Relaxed structures from a DFT study of Co on Ga's site in GaAlSb2 (P-4m2)

They can include metastable forms and reference structures, such as a clean host or a free molecule. Learned potentials proposed many of the starting structures, and made any amorphous part.

A periodic cell (Al12CoGa11Sb24), relaxed in r2SCAN+rVV10:
48
Lattice="-4.3383 -8.6766 -6.1288 4.3383 -8.6766 6.1288 -8.6766 4.3383 6.1288" pbc="T T T"
Al -6.479 -6.546 -3.148
Sb -2.199 -12.986 -1.554
Sb -6.416 -4.36 -1.596
Sb -2.148 -4.371 -1.582
Sb -6.517 -8.681 -1.543
Sb -2.185 -8.687 -1.532
Ga -0.033 -13.054 -0.009
Ga -8.653 -8.698 0.04
Ga -4.356 -8.688 -0.002
Ga -8.535 -4.361 -0.031
Ga -4.292 -4.338 -0.028
Sb -0.023 -15.414 1.338
Sb -0.003 -1.957 1.334
Sb -4.365 -10.858 1.543
Sb -8.648 -6.507 1.53
Sb -4.336 -6.507 1.505
Sb 0.017 -6.5 1.537
Sb -8.652 -2.195 1.52
Sb -4.357 -2.169 1.505
Sb 0.011 -10.851 1.552
Al -10.89 -6.471 2.975
Al -10.893 -2.224 2.968
Al -2.134 -2.129 2.978
Al -2.179 -10.834 3.058
Al 2.176 -10.793 3.13
Al -6.49 -6.512 3.075
Al -2.175 -6.496 3.052
Al 2.175 -6.544 3.128
Al -6.5 -2.178 3.078
Al -6.504 -10.892 3.153
Sb -6.518 -8.676 4.632
Sb -2.248 -8.661 4.599
Sb -6.496 -4.344 4.616
Sb -2.161 -4.303 4.555
Sb -6.473 -0.006 4.623
Sb -6.498 -13.015 4.833
Sb 2.162 -8.667 4.83
Ga -0.12 -8.662 6.138
Ga -8.683 -4.342 6.113
Ga -4.312 -4.33 6.131
Ga -0.018 -4.331 6.121
Ga -8.667 0.039 6.104
Ga -4.37 -8.663 6.181
Sb -4.33 -6.475 7.702
Sb -0.049 -6.483 7.674
Sb -4.324 -2.199 7.708
Al -2.181 -6.459 9.284
Co -4.333 -4.341 12.064

A periodic cell (Al12CoGa11Sb24, atomic moments summing to 1.8 μB), relaxed in r2SCAN+rVV10 with forces of up to 0.17 eV/Å left:
48
Lattice="-4.3383 -8.6766 -6.1288 4.3383 -8.6766 6.1288 -8.6766 4.3383 6.1288" pbc="T T T"
Co -4.336 -8.674 -6.097
Al -2.188 -10.846 -3.086
Al -6.497 -6.509 -3.081
Sb -2.175 -13.031 -1.543
Sb -6.518 -8.675 -1.521
Sb -2.17 -8.678 -1.527
Sb -6.51 -4.336 -1.531
Sb -2.18 -4.321 -1.539
Ga -8.679 -8.672 0.01
Ga -4.343 -8.676 -0.006
Ga -8.71 -4.345 -0.047
Ga -4.342 -4.327 -0.005
Sb -0.006 -15.279 1.489
Sb -4.342 -10.853 1.518
Sb 0.007 -10.865 1.522
Sb -8.678 -6.496 1.525
Sb -4.341 -6.506 1.518
Sb 0.004 -6.499 1.519
Sb -8.675 -2.181 1.517
Sb -4.336 -2.154 1.522
Sb -0.004 -2.075 1.482
Al -2.169 -10.85 3.049
Al -10.86 -2.169 3.041
Al -6.5 -10.886 3.073
Al 2.167 -6.55 3.071
Al -6.509 -6.508 3.061
Al -2.169 -6.507 3.053
Al -6.507 -2.166 3.055
Al -2.152 -2.165 3.051
Sb -6.5 -8.692 4.597
Sb -2.16 -8.679 4.594
Sb -6.498 -4.337 4.605
Sb -2.163 -4.34 4.595
Sb -6.504 0.013 4.598
Sb -6.626 -13.012 4.69
Sb 2.283 -8.677 4.694
Ga -8.678 -8.721 6.105
Ga -4.329 -8.683 6.123
Ga 0.033 -8.676 6.09
Ga -8.676 -4.341 6.112
Ga -4.325 -4.337 6.13
Ga 0.006 -4.346 6.122
Ga -8.679 0.038 6.108
Sb -4.331 -6.51 7.655
Sb -0.006 -6.512 7.652
Sb -4.337 -2.173 7.662
Al -6.503 -6.468 9.196
Al -2.164 -6.469 9.203

A periodic cell (Al12CoGa11Sb24, atomic moments summing to 3 μB), relaxed in r2SCAN+rVV10 with forces of up to 0.15 eV/Å left:
48
Lattice="-4.3383 -8.6766 -6.1288 4.3383 -8.6766 6.1288 -8.6766 4.3383 6.1288" pbc="T T T"
Al -2.205 -10.861 -3.097
Al -6.474 -6.499 -3.094
Al -2.207 -6.494 -3.093
Sb -2.158 -13.017 -1.524
Sb -6.508 -8.675 -1.536
Sb -2.163 -8.678 -1.542
Sb -6.51 -4.343 -1.525
Sb -2.156 -4.335 -1.526
Ga 0 -13.035 0.029
Ga -4.33 -8.679 -0.023
Ga -0.003 -8.675 -0.006
Ga -8.708 -4.339 -0.047
Ga -4.331 -4.325 -0.018
Ga -0.002 -4.316 0.03
Sb -0.003 -15.255 1.466
Sb -4.336 -10.849 1.522
Sb 0.013 -10.842 1.529
Sb -8.683 -6.503 1.52
Sb -4.337 -6.506 1.522
Sb 0.007 -6.511 1.53
Sb -8.688 -2.183 1.523
Sb -4.334 -2.162 1.53
Sb 0 -2.094 1.462
Al -6.512 -2.164 3.049
Al -2.133 -2.174 3.034
Al -6.497 -10.88 3.074
Al -2.162 -10.847 3.054
Al 2.17 -10.808 3.082
Al -6.511 -6.511 3.053
Al -2.165 -6.512 3.058
Al 2.165 -6.544 3.084
Sb -6.519 -8.683 4.604
Sb -2.172 -8.683 4.609
Sb -6.505 -4.337 4.606
Sb -2.171 -4.334 4.603
Sb -6.521 0.001 4.605
Sb -6.595 -13.016 4.657
Sb 2.251 -8.677 4.675
Co -8.675 -13.008 6.127
Ga -4.346 -8.68 6.119
Ga 0.024 -8.673 6.098
Ga -4.334 -4.341 6.128
Ga 0.008 -4.349 6.113
Ga -4.341 -0.004 6.11
Sb -4.337 -6.515 7.663
Sb 0.001 -6.513 7.662
Sb -4.34 -2.167 7.664
Al -2.161 -6.476 9.206

A periodic cell (Al12CoGa11Sb24, charge +2), relaxed in r2SCAN+rVV10:
48
Lattice="-4.3383 -8.6766 -6.1288 4.3383 -8.6766 6.1288 -8.6766 4.3383 6.1288" pbc="T T T"
Co -4.328 -8.678 -6.014
Al -6.515 -6.523 -3.091
Sb -2.209 -4.358 -1.551
Sb -2.178 -12.997 -1.519
Sb -6.491 -8.687 -1.54
Sb -2.187 -8.692 -1.523
Sb -6.547 -4.35 -1.531
Ga -4.34 -12.991 0.005
Ga -4.347 -8.684 0.009
Ga -8.735 -4.36 0.004
Ga -4.369 -4.351 -0.01
Sb -0.038 -15.247 1.39
Sb -0.006 -2.125 1.377
Sb -8.674 -6.529 1.516
Sb -4.328 -6.513 1.518
Sb -8.685 -2.171 1.51
Sb -4.333 -2.174 1.509
Sb -4.356 -10.852 1.559
Sb 0.02 -10.822 1.575
Sb 0.024 -6.53 1.556
Al -10.868 -6.494 3.006
Al -6.494 -6.502 3.048
Al -10.877 -2.212 3.003
Al -6.509 -2.187 3.035
Al -2.156 -2.159 3.02
Al -2.171 -10.852 3.069
Al -6.54 -10.85 3.09
Al -2.161 -6.502 3.058
Sb -6.475 -8.67 4.611
Sb -2.115 -8.672 4.599
Sb -6.503 -4.339 4.593
Sb -2.141 -4.324 4.581
Sb -6.508 -0.011 4.585
Sb -6.733 -13.013 4.742
Sb 2.388 -8.66 4.766
Ga -4.291 -8.677 6.121
Ga -8.66 -8.618 6.086
Ga -8.67 -4.341 6.1
Ga -4.324 -4.32 6.097
Ga -8.69 -0.064 6.066
Ga -4.336 -0.004 6.098
Ga 0.049 -8.659 6.165
Sb -4.334 -6.485 7.629
Sb -4.327 -2.171 7.641
Sb -0.029 -6.468 7.678
Al -6.458 -6.491 9.218
Al -2.218 -6.497 9.212
Al -6.46 -2.164 9.213

A periodic cell (Al12CoGa11Sb24, charge -2, atomic moments summing to 1.8 μB), relaxed in r2SCAN+rVV10 with forces of up to 0.17 eV/Å left:
48
Lattice="-4.3383 -8.6766 -6.1288 4.3383 -8.6766 6.1288 -8.6766 4.3383 6.1288" pbc="T T T"
Al -2.236 -10.861 -3.108
Al -6.454 -6.494 -3.104
Al -2.241 -6.487 -3.102
Sb -2.17 -8.676 -1.565
Sb -2.167 -13.02 -1.543
Sb -6.516 -8.674 -1.55
Sb -6.473 -4.332 -1.542
Sb -2.137 -4.335 -1.535
Ga -8.667 -8.682 0.013
Ga -4.335 -8.675 -0.026
Ga -0.023 -8.682 -0.004
Ga -8.652 -4.333 -0.036
Ga -4.31 -4.318 -0.009
Ga -0.032 -13.091 0.065
Ga 0.002 -4.271 0.069
Sb -0.014 -15.358 1.426
Sb -0.007 -1.998 1.419
Sb 0.007 -10.857 1.519
Sb -4.337 -10.846 1.5
Sb -8.682 -6.497 1.525
Sb -4.344 -6.507 1.512
Sb 0.003 -6.507 1.52
Sb -8.687 -2.179 1.534
Sb -4.335 -2.153 1.523
Al -2.112 -2.176 3.026
Al -6.48 -10.881 3.087
Al -2.169 -10.836 3.055
Al 2.15 -10.792 3.112
Al 2.146 -6.569 3.112
Al -6.515 -6.516 3.073
Al -2.174 -6.513 3.063
Al -6.506 -2.158 3.07
Sb -6.513 -13.014 4.649
Sb -6.545 -8.686 4.612
Sb -2.215 -8.675 4.608
Sb -6.509 -4.335 4.608
Sb -2.18 -4.336 4.595
Sb -6.511 0.006 4.618
Sb 2.25 -8.682 4.709
Ga -4.379 -8.675 6.148
Ga 0.002 -8.679 6.075
Ga 0.003 -4.362 6.118
Ga -4.337 -4.342 6.152
Sb 0.006 -6.528 7.646
Sb -4.34 -6.508 7.688
Sb -4.342 -2.174 7.685
Al -2.138 -6.473 9.219
Co -4.28 -4.335 12.139

A periodic cell (Al12CoGa11Sb24, charge -4), relaxed in r2SCAN+rVV10:
48
Lattice="-4.3383 -8.6766 -6.1288 4.3383 -8.6766 6.1288 -8.6766 4.3383 6.1288" pbc="T T T"
Al -2.229 -10.887 -3.086
Al -6.397 -6.47 -3.122
Al -2.242 -6.444 -3.073
Sb -6.496 -8.661 -1.568
Sb -2.145 -8.666 -1.581
Sb -2.14 -13.046 -1.52
Sb -6.469 -4.313 -1.535
Sb -2.105 -4.304 -1.496
Ga -8.722 -4.316 -0.085
Ga -8.653 -8.673 0.005
Ga -4.314 -8.681 -0.029
Ga -0.011 -8.673 -0.007
Co -12.97 -4.346 0.014
Ga -4.3 -4.295 0
Ga -0.031 -13.097 0.143
Ga 0.02 -4.265 0.148
Sb 0.04 -15.409 1.404
Sb 0.045 -1.956 1.407
Sb -4.35 -10.856 1.504
Sb 0.016 -10.826 1.529
Sb -8.683 -6.48 1.521
Sb -4.341 -6.503 1.512
Sb 0.012 -6.531 1.547
Sb -8.689 -2.183 1.55
Sb -4.304 -2.129 1.528
Al -2.061 -2.179 3.015
Al -6.484 -10.924 3.133
Al -2.167 -10.819 3.055
Al 2.158 -10.759 3.14
Al 2.165 -6.606 3.133
Al -6.518 -6.531 3.073
Al -2.175 -6.531 3.076
Al -6.488 -2.132 3.065
Sb -6.565 -8.694 4.625
Sb -2.193 -8.679 4.632
Sb -6.489 -4.33 4.599
Sb -2.169 -4.342 4.6
Sb -6.518 0.02 4.631
Sb -6.69 -13.021 4.747
Sb 2.455 -8.683 4.74
Ga 0.125 -8.678 6.015
Ga -4.379 -8.684 6.15
Ga 0.022 -4.391 6.13
Ga -4.325 -4.359 6.171
Sb 0.031 -6.551 7.66
Sb -4.331 -6.528 7.708
Sb -4.328 -2.167 7.684
Al -2.119 -6.432 9.251

A periodic cell (Al12CoGa11Sb24, charge -3, atomic moments summing to 1.1 μB), relaxed in r2SCAN+rVV10 with forces of up to 0.15 eV/Å left:
48
Lattice="-4.3383 -8.6766 -6.1288 4.3383 -8.6766 6.1288 -8.6766 4.3383 6.1288" pbc="T T T"
Al -2.233 -10.885 -3.092
Al -6.428 -6.486 -3.112
Al -2.244 -6.473 -3.088
Sb -6.511 -8.669 -1.556
Sb -2.161 -8.68 -1.573
Sb -2.163 -13.051 -1.538
Sb -6.478 -4.326 -1.541
Sb -2.137 -4.32 -1.519
Ga -8.702 -4.333 -0.069
Ga -8.665 -8.675 0.005
Ga -4.328 -8.684 -0.024
Ga -0.025 -8.686 -0.01
Ga -4.317 -4.304 -0.002
Ga -0.036 -13.132 0.088
Ga 0.009 -4.249 0.09
Sb 0.012 -15.42 1.418
Sb 0.021 -1.968 1.423
Sb -4.354 -10.862 1.502
Sb 0.007 -10.867 1.508
Sb -8.689 -6.492 1.524
Sb -4.351 -6.506 1.508
Sb -0.004 -6.508 1.51
Sb -8.694 -2.19 1.538
Sb -4.32 -2.142 1.525
Al -2.171 -10.838 3.047
Al -2.09 -2.178 3.024
Al -6.495 -10.917 3.102
Al 2.15 -10.789 3.101
Al 2.144 -6.59 3.097
Al -6.524 -6.529 3.071
Al -2.179 -6.523 3.06
Al -6.503 -2.146 3.061
Sb -6.553 -8.701 4.612
Sb -2.202 -8.683 4.606
Sb -6.508 -4.336 4.597
Sb -2.176 -4.345 4.594
Sb -6.514 0.015 4.614
Sb -6.63 -13.019 4.71
Sb 2.32 -8.687 4.694
Ga 0.054 -8.681 6.047
Ga -4.376 -8.693 6.139
Ga -4.337 -4.355 6.149
Ga 0.008 -4.387 6.126
Sb -4.338 -6.525 7.681
Sb 0.011 -6.544 7.659
Sb -4.342 -2.175 7.67
Al -2.141 -6.444 9.23
Co -4.331 -4.358 12.168

A periodic cell (Al12CoGa11Sb24, charge -1, atomic moments summing to 2.5 μB), relaxed in r2SCAN+rVV10 with forces of up to 0.14 eV/Å left:
48
Lattice="-4.3383 -8.6766 -6.1288 4.3383 -8.6766 6.1288 -8.6766 4.3383 6.1288" pbc="T T T"
Co -4.336 -8.675 -6.1
Al -2.201 -10.861 -3.09
Al -6.479 -6.496 -3.087
Al -2.203 -6.494 -3.088
Sb -2.172 -8.679 -1.551
Sb -2.163 -13.023 -1.536
Sb -6.507 -8.676 -1.546
Sb -6.513 -4.336 -1.531
Sb -2.165 -4.332 -1.535
Ga 0 -13.034 0.016
Ga -8.673 -8.673 -0.005
Ga -4.337 -8.679 -0.012
Ga -8.714 -4.339 -0.039
Ga -4.337 -4.325 -0.005
Ga -0.002 -4.321 0.018
Sb -0.003 -15.252 1.466
Sb -4.341 -10.85 1.514
Sb 0.009 -10.845 1.525
Sb -8.68 -6.499 1.516
Sb -4.339 -6.507 1.512
Sb 0.006 -6.515 1.521
Sb -8.683 -2.18 1.519
Sb -4.333 -2.157 1.519
Sb -0.002 -2.103 1.464
Al -2.139 -2.178 3.044
Al -6.499 -10.881 3.084
Al -2.17 -10.846 3.058
Al 2.171 -10.809 3.086
Al -6.51 -6.51 3.061
Al -2.169 -6.51 3.061
Al 2.168 -6.546 3.085
Al -6.507 -2.164 3.057
Sb -6.508 -8.683 4.596
Sb -2.166 -8.679 4.597
Sb -6.502 -4.336 4.597
Sb -2.172 -4.339 4.598
Sb -6.512 0.004 4.598
Sb -6.611 -13.016 4.665
Sb 2.272 -8.677 4.673
Ga -4.337 -8.68 6.13
Ga 0.034 -8.675 6.094
Ga -8.685 -4.342 6.115
Ga -4.335 -4.338 6.141
Ga 0.006 -4.349 6.123
Sb -4.334 -6.512 7.658
Sb 0 -6.515 7.652
Sb -4.335 -2.164 7.657
Al -2.16 -6.474 9.213

A periodic cell (Al12CoGa11Sb24, charge +1, atomic moments summing to 1.3 μB), relaxed in r2SCAN+rVV10:
48
Lattice="-4.3383 -8.6766 -6.1288 4.3383 -8.6766 6.1288 -8.6766 4.3383 6.1288" pbc="T T T"
Co -4.341 -8.677 -6.092
Al -6.504 -6.523 -3.113
Sb -2.169 -4.339 -1.565
Sb -2.18 -13 -1.531
Sb -6.499 -8.681 -1.545
Sb -2.184 -8.687 -1.544
Sb -6.491 -4.35 -1.549
Ga -4.346 -12.99 -0.003
Ga -8.663 -8.68 0
Ga -4.343 -8.68 -0.005
Ga -8.659 -4.353 -0.026
Ga -4.328 -4.344 -0.032
Sb -0.008 -15.236 1.432
Sb -0.001 -2.134 1.418
Sb -4.357 -10.844 1.548
Sb 0.007 -10.822 1.546
Sb -8.659 -6.513 1.524
Sb -4.334 -6.504 1.507
Sb 0.017 -6.52 1.536
Sb -8.66 -2.177 1.518
Sb -4.338 -2.166 1.491
Al -10.871 -6.499 3.005
Al -2.169 -6.494 3.049
Al -10.863 -2.191 3.005
Al -6.491 -2.177 3.05
Al -2.154 -2.157 3.009
Al -6.517 -10.865 3.119
Al -2.176 -10.837 3.066
Al 2.177 -10.793 3.096
Al -6.491 -6.5 3.06
Al 2.181 -6.521 3.091
Sb -6.494 -8.665 4.622
Sb -2.187 -8.659 4.606
Sb -6.493 -4.335 4.608
Sb -2.163 -4.321 4.584
Sb -6.492 -0.006 4.599
Sb 2.247 -8.65 4.743
Sb -6.589 -13.005 4.754
Ga -0.017 -8.66 6.107
Ga -8.681 -8.645 6.102
Ga -8.68 -4.335 6.096
Ga -4.323 -4.326 6.131
Ga -8.679 -0.031 6.083
Ga -4.335 -8.663 6.155
Sb -4.333 -6.482 7.68
Sb -0.031 -6.484 7.659
Sb -4.326 -2.174 7.676
Al -2.183 -6.469 9.242

A periodic cell (Al12CoGa11Sb24, charge +1, atomic moments summing to 2.4 μB), relaxed in r2SCAN+rVV10 with forces of up to 0.16 eV/Å left:
48
Lattice="-4.3383 -8.6766 -6.1288 4.3383 -8.6766 6.1288 -8.6766 4.3383 6.1288" pbc="T T T"
Al -2.188 -10.849 -3.092
Al -6.492 -6.513 -3.087
Al -2.187 -6.509 -3.091
Sb -2.17 -13.025 -1.528
Sb -6.517 -8.676 -1.512
Sb -2.159 -8.679 -1.519
Sb -6.508 -4.344 -1.527
Sb -2.17 -4.327 -1.529
Ga -8.704 -4.343 -0.054
Ga -4.333 -8.679 -0.019
Ga -4.337 -4.33 -0.018
Sb -0.005 -15.282 1.489
Sb -4.337 -10.852 1.526
Sb 0.013 -10.86 1.53
Sb -8.68 -6.499 1.525
Sb -4.339 -6.506 1.529
Sb 0.004 -6.492 1.528
Sb -8.682 -2.183 1.521
Sb -4.337 -2.162 1.531
Sb 0 -2.065 1.482
Al -2.162 -10.849 3.047
Al -6.512 -2.168 3.046
Al -2.147 -2.163 3.041
Al -6.498 -10.884 3.064
Al -6.511 -6.51 3.052
Al -2.166 -6.508 3.052
Al 2.164 -6.545 3.07
Sb -6.51 -8.691 4.604
Sb -2.165 -8.682 4.607
Sb -6.502 -4.337 4.613
Sb -2.166 -4.333 4.603
Sb -6.513 0.009 4.602
Sb -6.607 -13.014 4.678
Sb 2.254 -8.674 4.693
Co -8.678 -13.007 6.124
Ga -8.676 -8.72 6.12
Ga -4.337 -8.681 6.112
Ga 0.02 -8.674 6.098
Ga -8.671 -4.336 6.122
Ga -4.328 -4.339 6.119
Ga 0.006 -4.346 6.111
Ga -8.675 0.046 6.12
Ga -4.348 -0.004 6.12
Sb -4.334 -6.513 7.659
Sb -0.004 -6.51 7.662
Sb -4.341 -2.172 7.668
Al -6.502 -6.468 9.195
Al -2.164 -6.471 9.196

A periodic cell (Al12CoGa11Sb24, charge +1, atomic moments summing to 3.6 μB), relaxed in r2SCAN+rVV10 with forces of up to 0.14 eV/Å left:
48
Lattice="-4.3383 -8.6766 -6.1288 4.3383 -8.6766 6.1288 -8.6766 4.3383 6.1288" pbc="T T T"
Al -6.487 -6.52 -3.085
Sb -2.169 -13.002 -1.525
Sb -6.496 -8.685 -1.523
Sb -2.175 -8.682 -1.537
Sb -6.502 -4.351 -1.528
Sb -2.158 -4.345 -1.526
Co 0.007 -17.338 0.008
Ga 0.002 -13.007 0.004
Ga -4.326 -8.682 -0.009
Ga -0.008 -8.676 -0.013
Ga -8.691 -4.341 -0.037
Ga -4.327 -4.339 -0.018
Ga 0.003 -4.335 0.013
Sb 0.017 -15.211 1.483
Sb -4.331 -10.849 1.537
Sb 0.008 -10.836 1.532
Sb -8.682 -6.511 1.508
Sb -4.336 -6.508 1.526
Sb 0.01 -6.516 1.538
Sb -8.679 -2.178 1.515
Sb -4.348 -2.177 1.525
Sb -0.026 -2.127 1.473
Al -10.869 -6.503 3.025
Al -6.512 -6.505 3.047
Al -10.846 -2.167 3.045
Al -2.174 -2.171 3.047
Al -6.506 -10.842 3.068
Al -2.159 -10.844 3.066
Al -2.167 -6.513 3.057
Al 2.18 -6.523 3.081
Al -6.514 -2.172 3.051
Sb -6.557 -12.998 4.633
Sb -6.51 -8.663 4.606
Sb -2.171 -8.676 4.619
Sb -6.516 -4.339 4.603
Sb -2.176 -4.334 4.602
Sb -6.516 -0.004 4.602
Sb 2.217 -8.694 4.656
Ga -4.343 -8.673 6.123
Ga 0.008 -8.683 6.123
Ga -4.344 -4.344 6.114
Ga -0.006 -4.337 6.111
Ga -4.342 -0.012 6.105
Sb -4.331 -6.504 7.661
Sb 0.005 -6.503 7.658
Sb -4.335 -2.176 7.658
Al -6.499 -6.505 9.198
Al -2.169 -6.495 9.204

A periodic cell (Al24CoGa23Sb48, atomic moments summing to 1.9 μB), relaxed in r2SCAN+rVV10:
96
Lattice="8.6766 0 -12.2576 4.3383 13.0149 -6.1288 8.6766 4.3383 12.2576" pbc="T T T"
Sb 10.853 8.69 -13.802
Sb 10.85 13.026 -13.797
Sb 15.195 13.023 -13.791
Ga 13.016 8.679 -12.268
Ga 13.02 13.014 -12.273
Sb 8.681 2.071 -10.804
Sb 8.678 6.502 -10.756
Sb 13.013 6.508 -10.747
Sb 13.019 10.848 -10.743
Sb 8.674 10.853 -10.737
Sb 17.361 15.192 -10.739
Al 6.534 2.181 -9.226
Al 10.81 2.173 -9.222
Al 10.84 6.499 -9.204
Al 10.847 10.841 -9.2
Al 15.188 10.84 -9.198
Sb 6.502 4.33 -7.655
Sb 10.852 4.332 -7.662
Sb 6.504 8.678 -7.664
Sb 10.844 8.669 -7.659
Sb 15.184 8.67 -7.657
Sb 10.835 13.011 -7.659
Sb 15.182 13.012 -7.658
Sb 6.43 12.986 -7.58
Ga 8.65 13.016 -6.151
Ga 8.68 4.338 -6.142
Ga 13.015 4.338 -6.138
Ga 8.67 8.681 -6.138
Ga 13.015 8.666 -6.133
Ga 13.008 13.015 -6.14
Ga 17.359 13.02 -6.142
Sb 4.361 10.92 -4.677
Sb 4.323 2.159 -4.595
Sb 8.681 2.17 -4.619
Sb 4.336 6.515 -4.612
Sb 8.678 6.51 -4.618
Sb 13.02 6.5 -4.606
Sb 13.011 10.845 -4.62
Sb 17.348 10.846 -4.616
Sb 8.677 10.851 -4.613
Sb 13.012 15.188 -4.62
Sb 17.353 15.191 -4.62
Al 6.51 2.164 -3.075
Al 10.85 2.167 -3.075
Al 6.508 6.511 -3.076
Al 10.845 6.506 -3.075
Al 10.842 10.846 -3.075
Al 15.177 10.841 -3.075
Al 19.515 10.847 -3.074
Al 6.49 10.855 -3.088
Al 15.182 15.184 -3.079
Al 19.543 15.207 -3.106
Al 15.177 6.47 -3.049
Sb 2.158 4.328 -1.524
Sb 6.507 4.336 -1.533
Sb 10.856 4.337 -1.535
Sb 15.273 4.325 -1.462
Sb 6.509 8.683 -1.536
Sb 10.849 8.677 -1.534
Sb 15.188 8.664 -1.538
Sb 10.844 13.016 -1.533
Sb 15.18 13.013 -1.535
Ga 4.335 4.333 -0.009
Ga 8.685 4.341 -0.017
Ga 13.042 4.345 -0.034
Ga 17.339 8.645 0.008
Ga 8.679 8.679 -0.013
Ga 13.018 8.675 -0.01
Ga 8.679 13.02 -0.004
Ga 13.01 13.02 -0.007
Ga 17.348 13.024 -0.012
Sb 4.33 2.168 1.52
Sb 8.675 6.51 1.51
Sb 13.023 6.505 1.513
Sb 8.679 10.848 1.512
Sb 13.014 10.847 1.511
Sb 13.011 15.184 1.52
Al 6.503 2.167 3.05
Al 10.848 6.508 3.048
Al 6.506 6.503 3.054
Al 10.844 10.848 3.057
Al 15.181 10.845 3.055
Al 10.841 15.217 3.073
Al 15.176 15.208 3.072
Sb 6.508 4.335 4.594
Sb 10.848 4.34 4.592
Sb 10.845 8.673 4.597
Sb 10.852 13.021 4.591
Ga 8.676 4.332 6.12
Ga 13.015 4.339 6.119
Ga 8.674 8.67 6.127
Ga 13.004 8.677 6.132
Ga 13.011 13.046 6.128
Co 13.013 17.349 6.123
Sb 8.668 6.498 7.65
Al 10.82 6.473 9.218

A periodic cell (Al24CoGa23Sb48, charge +1, atomic moments summing to 1.3 μB), relaxed in r2SCAN+rVV10:
96
Lattice="8.6766 0 -12.2576 4.3383 13.0149 -6.1288 8.6766 4.3383 12.2576" pbc="T T T"
Sb 10.854 8.691 -13.807
Sb 10.85 13.023 -13.803
Sb 15.177 13.019 -13.802
Ga 13.011 8.68 -12.277
Ga 13.011 13.015 -12.275
Sb 8.647 2.08 -10.831
Sb 13.02 10.847 -10.752
Sb 8.675 6.513 -10.748
Sb 13.013 6.513 -10.749
Sb 8.683 10.849 -10.746
Sb 17.358 15.194 -10.74
Al 10.8 2.166 -9.234
Al 10.844 6.508 -9.207
Al 10.853 10.842 -9.204
Al 15.181 10.839 -9.201
Al 6.51 10.859 -9.192
Sb 6.498 4.328 -7.657
Sb 10.835 4.331 -7.672
Sb 6.506 8.672 -7.657
Sb 10.854 8.67 -7.654
Sb 15.182 8.672 -7.654
Sb 10.831 13.012 -7.665
Sb 15.174 13.011 -7.665
Sb 6.416 12.985 -7.611
Ga 8.674 4.341 -6.147
Ga 13.013 4.338 -6.145
Ga 8.678 8.675 -6.142
Ga 13.022 8.675 -6.123
Co 4.348 13.013 -6.136
Ga 8.648 13.018 -6.145
Ga 13.002 13.017 -6.143
Ga 17.345 13.014 -6.145
Sb 4.331 10.912 -4.71
Sb 4.32 2.157 -4.6
Sb 8.672 2.17 -4.622
Sb 4.33 6.501 -4.607
Sb 8.675 6.506 -4.618
Sb 13.022 6.496 -4.598
Sb 8.673 10.847 -4.622
Sb 13.011 10.853 -4.613
Sb 17.345 10.853 -4.605
Sb 13.007 15.185 -4.615
Sb 17.347 15.182 -4.62
Al 6.502 2.167 -3.079
Al 10.847 2.167 -3.08
Al 6.504 6.497 -3.078
Al 10.842 6.506 -3.075
Al 10.841 10.848 -3.073
Al 19.512 10.848 -3.067
Al 6.484 10.862 -3.107
Al 15.174 10.855 -3.068
Al 15.176 15.19 -3.076
Al 19.531 15.209 -3.107
Al 15.195 6.493 -3.037
Sb 6.491 8.682 -1.559
Sb 2.158 4.329 -1.516
Sb 6.513 4.33 -1.53
Sb 10.858 4.336 -1.537
Sb 15.27 4.324 -1.463
Sb 10.837 8.677 -1.538
Sb 15.179 8.68 -1.526
Sb 10.843 13.016 -1.529
Sb 15.175 13.023 -1.526
Ga 4.34 4.34 -0.01
Ga 8.686 4.34 -0.009
Ga 13.038 4.345 -0.008
Ga 8.66 8.684 -0.03
Ga 13.001 8.68 -0.011
Ga 17.337 8.669 0.013
Ga 8.678 13.017 -0.01
Ga 13.01 13.019 0.003
Ga 17.348 13.033 -0.02
Sb 4.317 2.169 1.514
Sb 8.666 6.517 1.506
Sb 13.005 6.511 1.519
Sb 8.671 10.844 1.507
Sb 13.006 10.843 1.521
Sb 13.015 15.183 1.525
Al 15.195 6.521 3.035
Al 6.5 2.169 3.052
Al 6.501 6.508 3.055
Al 10.829 6.512 3.056
Al 10.833 10.84 3.058
Al 15.179 10.849 3.057
Al 10.855 15.198 3.08
Sb 6.507 4.336 4.597
Sb 10.838 4.339 4.601
Sb 10.833 8.669 4.608
Sb 10.842 13.007 4.599
Ga 8.671 4.337 6.132
Ga 13.011 4.344 6.115
Ga 8.664 8.682 6.136
Ga 12.995 8.675 6.128
Ga 13.008 13.023 6.129
Sb 8.671 6.506 7.652
Al 10.818 6.49 9.217
